Computed values

Calculations on GaSBr (Pmmn) (-2.4% uniaxial strain along [010]) with PBE+D3(BJ) yield a calculated smallest direct gap of 1.361 eV.